cyclo[C(CH)CCCCHCH]* + * → cyclo[C(C)CCCCHCH]* + H* over Ru(10-15) / harmonic transition-state theory on rev-vdW-DF2 (remark: this method missed its lab check on barriers) / log10 of the forward rate constant in s⁻¹ (200 °C): 6.5 / log10 of the forward rate constant in s⁻¹ (300 °C): 7.8 / log10 of the forward rate constant in s⁻¹ (400 °C): 8.7 / log10 of the backward rate constant in s⁻¹ (300 °C, per site at unit coverages): 6.7
Sn_Ir defect 3.5 Å beneath the Si-terminated (011) surface of IrSi, axes b < a < c / r2SCAN+rVV10 on rescaled rev-vdW-DF2 geometries (remark: the same calculation in rev-vdW-DF2 missed its lab check on pure metals; a whole plane shifted sideways, so it may depend on the slab's size; metastable, as a structure with a displaced host atom lies lower) / substitution energy (Sn taken from solid α-Sn, Ir returned to solid Ir): 2.10 eV
wurtzite gallium nitride, pair made of P substituting for N and interstitial N, charge +1 / r2SCAN meta-GGA / Bader charge of Ga (one atom 1.1 Å from the defect's centre): 1.30 e / Bader charge of N (one atom 2.1 Å from the defect's centre): -1.73 e / Bader charge of N (one atom 2.2 Å from the defect's centre, the lower in value of 2 sorts there): -1.77 e / Bader charge of N (one atom 2.2 Å from the defect's centre, the higher in value of 2 sorts there): -1.59 e / Bader charge of N (one atom 2.4 Å from the defect's centre): -1.60 e / Bader charge of Ga (one atom 2.9 Å from the defect's centre): 1.63 e
intermediate in the aqueous oxidation of the Si-Ge bond of Si(OSiH3)2(GeH3)-GeH3 (a cluster model of SiGe under its native oxide) by H2O2, 3 further explicit waters, etchant at 1 mol/L, multistep oxidation; at this point: adduct / ωB97M-V/SMD//B3LYP-D4 / Si-Ge Wiberg bond order (bond to the leaving group): 0.88 / intrinsic atomic orbital charge on the central Si: 1.14 e / intrinsic atomic orbital charge on the leaving Ge: 0.15 e